DFT results

DD-RSH-CAM gives interstitial Fe in Si2(CN2)N2 (Aea2) (remark: further charges may be stable) a zero phonon line (hole capture at charge +1) of 3.79 eV, a relaxation energy (hole capture at charge +1) of 2.38 eV, a mean phonon energy (hole capture at charge +1) of 92 meV, a lower bound on the Huang Rhys factor (hole capture at charge +1) of 26.0, a classical barrier to nonradiative capture (hole capture at charge +1) of 0.21 eV and an emission peak if radiative (hole capture at charge +1) of 1.41 eV.
r2SCAN+rVV10 with HSE06 band edges gives a Cd-site vacancy (V_Cd) in monoclinic CdAg2GeTeSe3 (Cm) (optimal growth conditions for forming the defect) a formation energy with Fermi level in mid gap of 1.00 eV.